First-principles data

Formula; Space group; System; Method; Result
SrPtSi (strontium platinum silicide); P2_13; La_Sr defect, 1 in 8; DFT (PBEsol); "lattice constant a 6.458 Å; mean distance from the doped site to its 20 nearest neighbours 3.612 Å; change in volume per atom -0.635 %"
AlSb (aluminum antimonide); P3m1; Sn_Al defect, 1 in 18; DFT (PBE); "lattice constant a 4.431 Å; lattice constant c 7.225 Å; mean distance from the doped site to its 4 nearest neighbours 2.892 Å; change in volume per atom 1.557 %"
InScCdO4 (indium scandium cadmium oxide); R3m; N_O defect (next to 3 Sc), 1 in 16; DFT (PBEsol); "lattice constant a 3.471 Å; lattice constant c 27.60 Å; mean distance from the doped site to its 3 nearest neighbours 2.048 Å; change in volume per atom 0.702 %"
Ge3Si; P3m1; In_Ge defect (site 5 of 6), 1 in 24; DFT (PBEsol); "lattice constant a 3.975 Å; lattice constant c 13.11 Å; mean distance from the doped site to its 4 nearest neighbours 2.543 Å; change in volume per atom 1.278 %"